| Compound | Symmetry | Method | Enthalpy of mixing ΔH_mix from the Pm-3m end members FeSi and FeGe [meV per atom] |
|---|---|---|---|
| Fe4Si3Ge | Im-3m | rMS-RPBEl | 31.38 |